monoclinic BiCmCl6 (space group C2, No. 5)
functional: HSE06
calculated direct gap Eg^dir: 5.05 eV
calculated electronic band gap Eg with SOC included: 4.20 eV

Cs3Hg2CdF9 (space group P-3m1)
functional: HSE06
calculated direct gap Eg^dir: 3.58 eV
calculated electronic band gap Eg with SOC included: 3.10 eV
calculated spin-orbit-corrected direct band-gap energy: 3.47 eV

monoclinic Ba2 Ca1 O6 Pu1 (space group C2/m, No. 12)
functional: HSE06
calculated direct gap Eg^dir: 2.74 eV

rhombohedral Cd1 Fr2 Rb2 Sb2 (space group R-3m, No. 166)
functional: r2SCAN+rVV10
calculated direct gap Eg^dir: 0.91 eV
calculated electronic band gap Eg with SOC included: 0.71 eV
calculated spin-orbit-corrected direct band-gap energy: 0.74 eV